{"compound": "orthorhombic CN2Nb2Ti", "space_group": "Imm2, orthorhombic", "method": "GGA-PBE", "calculated band gap Eg [eV]": 0.00}